First-principles data

| formula | space group | system | theory | result |
|---|---|---|---|---|
| Cr2N | P-31m | (0001) surface, ending in half a plane of N over Cr | DFT (r2SCAN) | outward relaxation of surface N atoms relative to the slab center -0.23 Å |
| SrHfPt (102) | P4/nmm | terminated by Pt over Sr and Hf | DFT (r2SCAN) | outward relaxation of surface Pt atoms relative to the slab center -0.29 Å |
| ZnMnSi₂O₆ (100) | C2/c | terminated by O over O, Si, a half-occupied layer of O and ZnMn | r2SCAN+U | outward relaxation of surface O atoms relative to the slab center -2.51 Å |
| BaMg2Sb2 | P-3m1 | (10-11) surface, ending in Mg over Sb | r2SCAN+rVV10 | outward relaxation of surface Mg atoms relative to the slab center -0.48 Å |
| UGeS | P4/nmm | (100) surface, ending in UGeS over UGeS | DFT (r2SCAN) | outward relaxation of surface U atoms relative to the slab center -0.20 Å; outward relaxation of surface Ge atoms relative to the slab center -0.17 Å; outward relaxation of surface S atoms relative to the slab center 0.07 Å |
| BaReH₉ (10-10) | P6₃/mmc | terminated by H over 4 H, Re and 2 H | DFT (r2SCAN) | outward relaxation of surface H atoms relative to the slab center -0.27 Å |
| LaAgW₂O₈ (11-1) | C2/m | terminated by O over O | DFT (r2SCAN) | outward relaxation of surface O atoms relative to the slab center 0.12 Å |
| NiTi3S6 | R-3 | (10-10) surface, ending in NiTi3S6 over NiTi3S6 | DFT (r2SCAN) | outward relaxation of surface Ni atoms relative to the slab center -0.50 Å; outward relaxation of surface Ti atoms relative to the slab center -0.39 Å |